Simulation summary

| Compound | Symmetry | Method | Remark | Mixing energy relative to ZnInAl and ZnHgAl in the P4/nmm structure [meV/atom] |
|---|---|---|---|---|
| Zn4InHg3Al4 | I4mm, no. 107 | HSE | doubtful: it includes the strain energy of another functional's geometry | 3.086 |